Computed values

NaLaHfSnO6 in I-4, #82
functional: HSE03
computed band gap: 5.58 eV

Ga2Al3B3N8 in Pm, #6
functional: WC
remark: doubtful: it includes the strain energy of another functional's geometry
formation energy: -0.99 eV/atom